DFT results

Task: estimate the r2SCAN meta-GGA result for orthorhombic ordered Hf0.25Zr0.25Ti0.5NbGe (Amm2) (at 16 GPa).
Answer: volume 16 Å^3/atom